Calculated properties

Task: estimate the DFT-LDA result for TiV₃Pb₂Ge₂ [P3m1, no. 156].
Answer: volume 17 Å³ per atom

Task: estimate the r2SCAN meta-GGA result for KHSO₃ [P1̄, no. 2].
Answer: average electron effective mass 1.52 m0

Q: What does DFT (PBEsol) give for AgNi₂IO₆ [R3, no. 146] (+2% biaxial strain in the (0001) plane, other dimensions held) (remark: not the ground state)?
A: The magnetic moment per atom is 0.4 μB per atom.

Task: estimate the DFT (PBEsol) result for YTiNi [Pnma, no. 62] (on the lattice of ScTiNi).
Answer: mean density of states in a window of roughly ±0.4 eV centred on EF 0.894 states/eV per atom, Hill shear modulus 33.44 GPa, modulus of elasticity (Hill average) 93.28 GPa, polycrystalline Poisson's ratio ν (Hill average) 0.395, vL (polycrystal) 5.379 km s⁻¹ and polycrystalline transverse sound velocity 2.245 km s⁻¹

Q: What does PBE0 give for CaC2 [I4/mmm]?
A: The calculated direct band gap is 4.338 eV.

Task: estimate the r2SCAN meta-GGA result for Ba₂Pd₆GeAs [R3̄m, no. 166].
Answer: compression modulus 92 GPa

Q: What does HSE03 give for Ta2IrAl5 [C2/m]?
A: The mean density of states in a window of roughly ±0.2 eV centred on EF is 0.435 states/eV per atom.

Task: estimate the r2SCAN meta-GGA result for CoPt2Cu2 [P-3m1] (on the lattice of CoNi2Cu2).
Answer: magnetic moment per atom 0.4 μB per atom